When a (101)-oriented surface of tetragonal Cu2La2Mg in P4/mbm (7.0 Å thick film) is calculated with DFT-r2SCAN, the density of states within about 0.2 eV of the Fermi level is 0.989 states/eV per atom.
When a (110)-oriented surface of monoclinic Ga2Ag7Au2 in C2/m (9.3 Å thick film) is calculated with DFT-PBEsol, the density of states within about 0.2 eV of the Fermi level is 0.346 states/eV per atom.
We ran DFT-r2SCAN on a (11-20)-oriented surface of hexagonal Ti4C2AsP in P-6m2 (7.8 Å thick film) and found that its density of states within about 0.2 eV of the Fermi level is 0.393 states/eV per atom.
We ran DFT (LDA) on a (010) film of IrRhAl4 (about 7 Å thick (on the ordered crystal's own axes), with Ni for the outermost Al) and found that its density of states within about 0.2 eV of the Fermi level is 1.292 states/eV per atom, its spin polarisation near the Fermi level is -22.08 % and its largest spin moment on one atom is 0.241 μB.
When a (101)-oriented surface of tetragonal ZnTiZr4 in P4/mmm (9.0 Å thick film) is calculated with GAM, the density of states within about 0.2 eV of the Fermi level is 1.490 states/eV per atom.
We ran GAM on a (010) surface slab of Al4AuPtBa2 (thickness: approx. 8 Å, indexing: ordered cell, substitution: In for outermost Al) and found that its density of states within about 0.2 eV of the Fermi level is 0.727 states/eV per atom.
We ran MGGAC on cubic AlCoIrMn in F-43m and found that its density of states within about 0.2 eV of the Fermi level is 0.485 states/eV per atom, its mean Fermi velocity is 2.256 10⁵ m/s, its spin polarisation near the Fermi level is 40.08 % and its largest spin moment on one atom is 3.315 μB.
When a (0001)-oriented surface of rhombohedral Nb3C2 in R-3c (7.5 Å thick film) is calculated with DFT-HSE06, the density of states within about 0.2 eV of the Fermi level is 0.556 states/eV per atom.
When hexagonal AlAgZr in P-62m is calculated with r²SCAN+SOC, the density of states within about 0.2 eV of the Fermi level is 0.359 states/eV per atom.
When trigonal In2AuNiPd in P3m1 is calculated with DFT-PBEsol, the density of states within about 0.2 eV of the Fermi level is 0.446 states/eV per atom, the shear modulus (Hill average) is 33.64 GPa, the Young's modulus (Hill average) is 92.50 GPa, the elastic constant C11 is 165.1 GPa, the elastic constant C12 is 108.8 GPa and the elastic constant C13 is 83.41 GPa.
When the (11-20) surface of ZrIrAs in P-6m2 (10.8 Å film) is calculated with rMS-RPBEl, the density of states within about 0.2 eV of the Fermi level is 0.475 states/eV per atom.
When a (101)-oriented surface of tetragonal In4Pd in P4/nbm (6.4 Å thick film) is calculated with rMS-RPBEl, the density of states within about 0.2 eV of the Fermi level is 0.455 states/eV per atom.
We ran DFT-r2SCAN on a (100)-oriented surface of tetragonal Sn2InMg7 in I4/mmm (9.6 Å thick film) and found that its density of states within about 0.2 eV of the Fermi level is 0.262 states/eV per atom.
We ran DFT-PBEsol on a (110)-oriented surface of tetragonal Al3Fe4Si in P4/mmm (4.0 Å thick film) and found that its density of states within about 0.2 eV of the Fermi level is 1.002 states/eV per atom and its largest spin moment on one atom is 1.998 μB.
When rhombohedral PtY2Te in R-3m is calculated with DFT-r2SCAN, the density of states within about 0.2 eV of the Fermi level is 0.564 states/eV per atom and the mean Fermi velocity is 3.428 10⁵ m/s.
We ran DFT-r2SCAN on a (010) surface slab of IrMn2 (ca. 7 Å thick, outermost iridium exchanged for cobalt) and found that its density of states within about 0.2 eV of the Fermi level is 0.479 states/eV per atom, its spin polarisation near the Fermi level is 1.30 % and its largest spin moment on one atom is 4.178 μB.